Computed values

[r2SCAN+rVV10] otherwise clean Si(001)-2×1, reaction CH3* → CH2* + H* (decomposition of an adsorbed fragment; the group's H moves to a surface Si atom that is two bonds from its site, and its C atom bonds to a surface Si atom that is bonded to its site) at the two atoms of one dimer (Si-CH3 and Si-H), 2.36 nm² cell (remark: a bare dimer is flat rather than buckled in some state): zero-point correction to the activation barrier = -0.19 eV